Calculated properties

## Ta at the (20-21)[1-210] symmetric tilt grain boundary in hcp Ru, one solute atom per 0.72 nm²
DFT (r2SCAN) results
remark: not checked against measurements; the host has moments that may be an artifact
segregation energy to the free surface, referenced to a substitutional solute in bulk Ru, most favourable site on either fracture surface (negative favours segregation): -0.45 eV

## W at the Ru(0001)/Ta-terminated WC-type TaN(0001) coincidence interface, 1 solute per 1.01 nm², 16:13 surface unit cell match, twist angle 13.9°, TaN strain 2.2% and 2.2%
DFT (r2SCAN) results
remark: not checked against measurements; an idealized interface, with no sites tried inside the TaN; the host has moments that may be an artifact; the conductor would break within itself first
ΔE_seg (free surface) for a solute moving from a bulk Ru substitutional site onto the Ru fracture surface, negative if bound: -0.46 eV

## Zn at the coincidence interface of Ru(0001) with N-terminated TiN(111), one solute atom per 1.01 nm², matched at 16:13 surface cells, rotated by 13.9°, TiN strained by 0.3% and 0.3%
DFT (r2SCAN) results
remark: not checked against measurements; an idealized interface, with no sites tried inside the TiN
ΔE_seg (free surface) for a solute moving from a bulk Ru substitutional site onto the Ru fracture surface, negative if bound: -1.22 eV

## Ti at the coincidence interface between Ru(0001) and β-Si3N4(0001), 1 solute per 1.58 nm², 25:3 surface unit cell match, twist angle 30°, Si3N4 strain 2.6% and 2.6%
DFT (r2SCAN) results
remark: not checked against measurements; an idealized interface, with no sites tried inside the Si3N4
ΔE_seg (free surface) for a solute moving from a bulk Ru substitutional site onto the Ru fracture surface, negative if bound: -0.58 eV

## Zn at the coincidence interface of Ru(0001) with bcc Ta(110), one solute atom per 0.76 nm², matched at 6:5 surface cells, rotated by 19.5°, Ta strained by 0.2% and -1.8%
DFT (r2SCAN) results
remark: not checked against measurements; an idealized interface, with no sites tried inside the Ta; the conductor would break within itself first
ΔE_seg (free surface) for a solute moving from a bulk Ru substitutional site onto the Ru fracture surface, negative if bound: -1.33 eV